DFT results

According to r2SCAN, intermetallic CsRb3Cu2Sn2 (space group Pm) has a formation energy per atom of -0.05 eV per atom.
At the HSE06+D3 level, HfPt2S2Se4 (space group P3m1) (under 1.5 GPa) shows a lattice constant a of 3.652 Å, a cell length c of 16.18 Å, a mass density of 8.428 g/cm3, a ⟨d_NN⟩ of 2.491 Å, a d_min(S–first shell) of 2.409 Å and a longest center-to-vertex distance in the S coordination polyhedron of 2.520 Å.
According to SevenNet-0 (machine-learned potential), W2CoAg4Cu (space group P4/mmm) has a bulk modulus B_0 of 141 GPa.
According to r2SCAN, KLaHfTiO6 (space group F-43m) has a volume of 12.8 Å³/atom.